Simulation summary

β-Si3N4(10-10) surface without terminating groups, etch step CHF3(g) → CHF2 (on 1 N) + F (on 1 Si), with the surface's N-Si parted (CHF3 breaking its C-F bond), 1.32 nm² slab model; rev-vdW-DF2//r²SCAN+rVV10 (remark: not checked against measurements); E_ads of the reactant (negative if bound): -0.48 eV; reaction energy from separated reactants to product: -4.42 eV
a-SiO2 (4.1 Si-CH3/nm²), etch step (*O)3Si(CH3) + H2O(g) → (*O)2Si(CH3)(OH) + *OH (H2O breaking the Si-O back bond), reaction site: Si, initial bonds to O: 1.62, 1.64 and 1.67 Å, to C: 1.85 Å, bond broken: 1.62 Å, cell area: 1.45 nm²; HSE06-D3(BJ)//r²SCAN+rVV10 (remark: not checked against measurements; one patch of a glass that a learned potential made; one site of one small amorphous model); E_ads of the reactant (negative if bound): -0.35 eV; reaction energy ΔE at the best site identified (product minus isolated reactants): -1.61 eV
otherwise H-covered 3C-SiC(001)-2×1, reaction C2H2(g) → C2H2* (addition to dangling bonds; one C atom bonds to each site) at the two atoms of one dimer (bare Si and bare Si), lateral cell area of 1.52 nm²; HSE06-D3(BJ)//r²SCAN+rVV10 (remark: not checked against measurements; one of the step's bonds has already formed); reactant adsorption energy (negative if bound): -1.41 eV
Cl-terminated Ge(111) (one Cl per surface Ge atom), etch step (*Ge)3GeCl + H2O(g) → (*Ge)2GeCl(OH) + *GeH (H2O breaking the Ge-Ge back bond), 1.25 nm² slab model; RPBE//r²SCAN+rVV10 (remark: not checked against measurements); E_ads of the reactant (negative if bound): 0.04 eV; reaction energy from separated reactants to product: 1.75 eV